r²SCAN+rVV10 predicts that Np2O2IBr (P4mm) has a net moment of 1.3 μB/atom. DFT-r2SCAN gives Cr2OSe (No. 11) a mean electron mass of 1.30 m_e. DFT-r2SCAN predicts that BeLiP (No. 129) has an electron density of states mass of 0.43 m_e, an effective density of conduction states at 300 K of 7.2e+18 per cm³, a distance to the next conduction band of 1.18 eV, a hole mass of 0.39 m_e, a hole density of states mass of 2.2 m_e and an effective density of valence states at 300 K of 8e+19 per cm³. DFT-r2SCAN gives In3PtRh2La3 (No. 189) a states at the Fermi level per eV per atom of its element (La 5d) of 0.63, a states at the Fermi level per eV per atom of its element (La 4f) of 0.080, a states at the Fermi level per eV per atom of its element (Rh 4d) of 0.33, a states at the Fermi level per eV per atom of its element (Pt 5d) of 0.19, a states at the Fermi level per eV per atom of its element (In 5s) of 0.032 and a states at the Fermi level per eV per atom of its element (In 5p) of 0.50. r²SCAN+rVV10 gives C5H10N2O (Cc) a distance to the next valence band of 0.00 eV. r²SCAN+rVV10 predicts that MoWTe3Se (No. 187) has a distance to the next valence band of 0.03 eV. r²SCAN+rVV10 predicts that In2LaCsCl6 (No. 146) has a distance to the next valence band of 0.24 eV. DFT-HSE06 predicts that SrGa2(SeO3)4 (P-1) has a calculated least direct gap of 5.73 eV and a calculated band gap with spin-orbit coupling of 5.69 eV. r²SCAN+rVV10 shifted to the HSE06 gap gives PuAgRbS3 (No. 63) a calculated onset above band gap of 0.25 eV, an onset of direct absorption at 10 per μm of 1.82 eV and an efficiency of an ideal solar cell 0.5 μm thick by direct absorption of 24.3 %. DFT-r2SCAN gives GaAgP2O7 (No. 14) an electrons per atom (filled shells, P 3p) of 1.1, a band centre from the valence band top (filled shells, P 3p) of -5.99 eV, an electrons per atom (filled shells, O 2p) of 5.0 and a band centre from the valence band top (filled shells, O 2p) of -3.57 eV. DFT-r2SCAN gives Ni4Ca3Ge2 (No. 12) a shear modulus of 33.4 GPa, a Young's modulus of 87.6 GPa, a Poisson ratio of 0.31, a density of 5.07 g/cm³, a hydrostatic bulk modulus of 75.1 GPa and a universal anisotropy index of 1.9. DFT-r2SCAN predicts that Ir12RhCo3 (No. 123) (remark: metallic, and in good metals electrons carry most of the heat) has a bulk over shear modulus of 1.66, a longitudinal sound speed of 5.48 km/s, a transverse sound speed of 3.17 km/s, a mean sound speed of 3.51 km/s, a Debye temperature of 438 K and a minimum lattice thermal conductivity of 1.1 W/(m K). DFT-r2SCAN predicts that Al2AuPdBa (No. 129) has an interband ε2 (0.5 eV) of 57, an interband ε2 (0.75 eV) of 47, an interband ε2 (1 eV) of 48, an interband ε2 (1.25 eV) of 25, an interband ε2 (1.5 eV) of 22 and an interband ε2 (2 eV) of 13. r²SCAN shifted to the HSE06 gap gives YLa4N5 (No. 79) a refractive index at long wavelengths of 2.87, an electronic permittivity of 8.23, a refractive index at 589 nm of 3.24, a birefringence at long wavelengths of 0.285, a birefringence at 589 nm of 0.275 and an onset of direct absorption at 1 per μm of 1.03 eV. r²SCAN+rVV10 gives the 119Sn Mössbauer spectrum of SnReO4Cl (Pmn21) an isomer shift against CaSnO3 or SnO2 (Sn) of 3.92 mm/s, a quadrupole splitting (Sn) of 1.12 mm/s, a field gradient Vzz (Sn) of -13.2 ×10²¹ V/m² and a field gradient's asymmetry (Sn) of 0.40. r²SCAN shifted to the HSE06 gap gives InZn2TeO6 (No. 15) a refractive index at long wavelengths of 2.65, an electronic permittivity of 7.03, a refractive index at 589 nm of 1.71, a birefringence at long wavelengths of 0.651, a birefringence at 589 nm of 0.807 and an onset of direct absorption at 1 per μm of 1.19 eV. r²SCAN+U gives TlCoCl3 (Pbca) a mean Bader charge (Tl) of 0.81 e, a mean Bader charge (Co) of 1.26 e and a mean Bader charge (Cl) of -0.69 e. r²SCAN+U predicts that olivine-type CoCaGeO4 has a calculated band gap of 3.0 eV. DFT-HSE06 gives TiAlO3 (No. 1) a sizes of the largest moments within atomic spheres (Ti) of 0.67 μB. DFT-r2SCAN predicts that ZnZr6Mg (No. 200) has a reflectance (450 nm) of 65 %, a reflectance (550 nm) of 62 %, a reflectance (633 nm) of 66 % and a reflectance (650 nm) of 67 %. r²SCAN+rVV10 gives CaNaBrCl2 (No. 11) a quadrupole coupling size (Ca) of 0.786 MHz, a highest NQR line (Ca) of 0.164 MHz, a field gradient Vzz (Br) of -2.66 ×10²¹ V/m², a field gradient's asymmetry (Br) of 0.05, a quadrupole coupling size (Br) of 19.9 MHz and a highest NQR line (Br) of 9.93 MHz. DFT-r2SCAN predicts that Pt9AuAl2 (P4/mmm) has an absorption of a small sphere in water (400 to 700 nm) of 14 μm²/μm³ and an absorption of a small sphere in water (700 to 1350 nm) of 4.2 μm²/μm³. r²SCAN shifted to the HSE06 gap gives KLuP2O7 (P21/c) an onset of direct absorption at 1 per μm of 7.75 eV, a calculated onset above band gap of 0.82 eV, an onset of direct absorption at 10 per μm of 8.72 eV, a direct absorption at 589 nm of 0.00 per μm and an efficiency of an ideal solar cell 0.5 μm thick by direct absorption of 0.0 %. r²SCAN+U predicts that Cu4O10Se3 (No. 2) has an energy above hull of 0.0 meV/atom and a density of 4.43 g/cm³. DFT-r2SCAN gives In5RhLa (No. 123) a states at the Fermi level per eV per atom of its element (La 5d) of 0.39, a states at the Fermi level per eV per atom of its element (La 4f) of 0.12, a states at the Fermi level per eV per atom of its element (Rh 4d) of 0.35, a states at the Fermi level per eV per atom of its element (In 5s) of 0.054 and a states at the Fermi level per eV per atom of its element (In 5p) of 0.22. DFT-r2SCAN gives C16H15AgN4O3S (No. 2) a r2SCAN gap without the coupling of 2.50 eV. DFT-r2SCAN gives calcium hafnate (CaHfO3) (No. 63) an energy of formation of -3.6 eV/atom. Measurements on CaHfO3 (Pnma) find a formation enthalpy of -433 kcal/mol, or -3.755 eV/atom (298 K). DFT-r2SCAN predicts that Y4Se7 (No. 111) has a mean Bader basin volume (Y) of 15.2 Å³ and a mean Bader basin volume (Se) of 29.2 Å³. r²SCAN+U shifted to the HSE06 gap gives Mn4Nd8Ba5O21 (No. 87) a refractive index at long wavelengths of 2.02, an electronic permittivity of 4.08, a refractive index at 589 nm of 2.07, a birefringence at long wavelengths of 0.030, a birefringence at 589 nm of 0.033 and a Abbe number of 31. DFT-r2SCAN predicts that Zn2(HPO3)2·5H2O (No. 2) has an electrons per atom (filled shells, Zn 3d) of 10, a band centre from the valence band top (filled shells, Zn 3d) of -3.57 eV, an electrons per atom (filled shells, H 1s) of 0.5, a band centre from the valence band top (filled shells, H 1s) of -5.78 eV, an electrons per atom (filled shells, P 3p) of 1.5 and a band centre from the valence band top (filled shells, P 3p) of -5.21 eV. r²SCAN+rVV10 predicts that Bi2PtSrBa3 (No. 71) has a quadrupole coupling size (Bi) of 228 MHz and a highest NQR line (Bi) of 35.8 MHz. DFT-r2SCAN predicts that Zn2Ti3Hf (No. 123) has a magnetisation of 0.044 T and a spin polarisation at Fermi level of 11 %.